We ran DFT (PBE) on tetragonal Li<sub>2</sub>MgCl<sub>4</sub> (I-4) and found that its ρ is 1.71 g/cc, its decomposition energy ΔE<sub>d</sub> (compound minus competing phases) is 36 meV per atom and its cohesive energy E<sub>c</sub> is 3.34 eV per atom.
When CsMgAsO4 (P21/c) is calculated with r2SCAN meta-GGA, the ρ is 3.81 g/cc, the decomposition energy ΔE<sub>d</sub> (compound minus competing phases) is -46 meV per atom and the cohesive energy E<sub>c</sub> is 4.51 eV per atom.